Formula, Symmetry, Case, experiment, Theory, Result
PbMgGe2O6, C2/c, -, -, r2SCAN+rVV10, crystallographic density Dx 6.22 g/cc; decomposition energy (negative if stable) 4 meV atom⁻¹; crystal binding energy relative to isolated atoms 5.06 eV/atom
BaCaF₄, P4/mmm, -, -, r2SCAN, crystallographic density Dx 4.26 g/cc; decomposition energy (negative if stable) 63 meV atom⁻¹; crystal binding energy relative to isolated atoms 5.42 eV/atom
FeOsO₄, P2/c, -, -, r2SCAN+U, crystallographic density Dx 7.18 g/cc
PbSb2O6-type MnSb₂O₆, -, -, -, r2SCAN+rVV10, crystallographic density Dx 6.07 g/cc; decomposition energy (negative if stable) 45 meV atom⁻¹; crystal binding energy relative to isolated atoms 4.62 eV/atom
RbPt₄Sb₂, Cmcm, -, -, r2SCAN+rVV10, crystallographic density Dx 11.61 g/cc; decomposition energy (negative if stable) 10 meV atom⁻¹; crystal binding energy relative to isolated atoms 4.78 eV/atom; density of states at the Fermi energy 0.59 per eV per atom
C11b Hf₂Cu, -, -, -, r2SCAN, crystallographic density Dx 12.56 g/cc; decomposition energy (negative if stable) -51 meV atom⁻¹; crystal binding energy relative to isolated atoms 5.69 eV/atom; density of states at the Fermi energy 0.47 per eV per atom
Li2O, Pnma, -, "Li2O (Fm-3m): density 2.01 g/cm³ (288 to 293 K), cohesive energy 3.99 eV per atom (atomization enthalpy at 298 K, from measured heats, thermochemical cycle)", r2SCAN, crystallographic density Dx 2.19 g/cc; decomposition energy (negative if stable) 89 meV atom⁻¹; crystal binding energy relative to isolated atoms 3.89 eV/atom
KNaMn₂P₂, P4/nmm, -, -, r2SCAN, crystallographic density Dx 3.12 g/cc; decomposition energy (negative if stable) 4 meV atom⁻¹; crystal binding energy relative to isolated atoms 3.23 eV/atom
IrS₂, Pbcn, -, "IrS2 (Pnma): density 8.43 g/cm³ (298 K), cohesive energy 4.77 eV per atom", r2SCAN, crystallographic density Dx 8.50 g/cc; decomposition energy (negative if stable) 109 meV atom⁻¹; crystal binding energy relative to isolated atoms 4.76 eV/atom; density of states at the Fermi energy 0.64 per eV per atom
NiRu₃Rh₂, P-62m, -, -, PBEsol, crystallographic density Dx 12.12 g/cc; density of states at the Fermi energy 1.34 per eV per atom
K2Be5H12, Cm, -, -, r2SCAN, crystallographic density Dx 1.09 g/cc; decomposition energy (negative if stable) 23 meV atom⁻¹; crystal binding energy relative to isolated atoms 2.74 eV/atom
LiBaAs, P6₃/mmc, -, -, r2SCAN, crystallographic density Dx 4.44 g/cc; decomposition energy (negative if stable) -48 meV atom⁻¹; crystal binding energy relative to isolated atoms 3.35 eV/atom
GdNiAu, Imm2, -, -, PBE, crystallographic density Dx 11.47 g/cc; decomposition energy (negative if stable) 85 meV atom⁻¹; crystal binding energy relative to isolated atoms 4.39 eV/atom; density of states at the Fermi energy 0.70 per eV per atom
LuYBr₆, R-3, -, -, r2SCAN+rVV10, crystallographic density Dx 4.92 g/cc; decomposition energy (negative if stable) 38 meV atom⁻¹; crystal binding energy relative to isolated atoms 4.29 eV/atom
KNiCoF₆, P4/nmm, -, -, r2SCAN+U, crystallographic density Dx 3.71 g/cc
Hf3Ir3BeSi2, P-62m, -, -, r2SCAN, crystallographic density Dx 14.34 g/cc; decomposition energy (negative if stable) -14 meV atom⁻¹; crystal binding energy relative to isolated atoms 7.04 eV/atom; density of states at the Fermi energy 0.41 per eV per atom
antiperovskite Sm₃InN, -, -, -, r2SCAN, crystallographic density Dx 7.98 g/cc; decomposition energy (negative if stable) -115 meV atom⁻¹; density of states at the Fermi energy 0.36 per eV per atom
ZnBe₄Se₅, I-4, -, -, r2SCAN, crystallographic density Dx 4.53 g/cc; decomposition energy (negative if stable) 10 meV atom⁻¹; crystal binding energy relative to isolated atoms 3.84 eV/atom
B2 LuZn, Pm-3m, -, -, r2SCAN, crystallographic density Dx 9.63 g/cc; crystal binding energy relative to isolated atoms 3.28 eV/atom; density of states at the Fermi energy 0.626 per eV per atom
Mg₃Mn₂FeGe₃, Pmmn, -, -, r2SCAN, crystallographic density Dx 4.98 g/cc; decomposition energy (negative if stable) 22 meV atom⁻¹; crystal binding energy relative to isolated atoms 3.35 eV/atom; density of states at the Fermi energy 0.29 per eV per atom
CsCdP, P6₃/mmc, -, -, r2SCAN+rVV10, crystallographic density Dx 4.78 g/cc; crystal binding energy relative to isolated atoms 2.35 eV/atom
FrYV2O7, R3m, -, -, r2SCAN, crystallographic density Dx 3.95 g/cc; decomposition energy (negative if stable) 31 meV atom⁻¹
YCo4B4, P42/n, -, -, r2SCAN, crystallographic density Dx 6.79 g/cc; crystal binding energy relative to isolated atoms 5.75 eV/atom; density of states at the Fermi energy 0.296 per eV per atom
PtSiS, Pca2₁, -, -, r2SCAN, crystallographic density Dx 8.65 g/cc; decomposition energy (negative if stable) -66 meV atom⁻¹; crystal binding energy relative to isolated atoms 5.26 eV/atom
Rb2FeAuCl6, I4/mmm, -, -, r2SCAN+rVV10, crystallographic density Dx 4.09 g/cc; decomposition energy (negative if stable) 62 meV atom⁻¹; crystal binding energy relative to isolated atoms 3.28 eV/atom
CsRbZnBrCl₃, Pnma, -, -, r2SCAN, crystallographic density Dx 3.38 g/cc; decomposition energy (negative if stable) -4 meV atom⁻¹; crystal binding energy relative to isolated atoms 3.05 eV/atom
CeThN₂, I4₁/amd, ISPIN = 1, -, r2SCAN, crystallographic density Dx 9.94 g/cc; crystal binding energy relative to isolated atoms 6.59 eV/atom; density of states at the Fermi energy 0.93 per eV per atom
MnZnGe₂As₄, Pmc2₁, -, -, r2SCAN, crystallographic density Dx 5.11 g/cc; crystal binding energy relative to isolated atoms 3.18 eV/atom
PtGe₂, Pa-3, -, -, PBE, crystallographic density Dx 9.84 g/cc; decomposition energy (negative if stable) 81 meV atom⁻¹; crystal binding energy relative to isolated atoms 4.60 eV/atom; density of states at the Fermi energy 0.52 per eV per atom
ζ-Nb₄C₃, -, -, -, r2SCAN, crystallographic density Dx 7.74 g/cc; decomposition energy (negative if stable) 27 meV atom⁻¹; crystal binding energy relative to isolated atoms 7.59 eV/atom; density of states at the Fermi energy 0.26 per eV per atom
Fe₂RhSi, P4₂/mmc, -, -, r2SCAN, crystallographic density Dx 8.31 g/cc; decomposition energy (negative if stable) 41 meV atom⁻¹; crystal binding energy relative to isolated atoms 5.26 eV/atom; density of states at the Fermi energy 0.44 per eV per atom
Rb₂CrVCl₆, C2/m, -, -, r2SCAN+U+rVV10, crystallographic density Dx 3.17 g/cc; decomposition energy (negative if stable) 3 meV atom⁻¹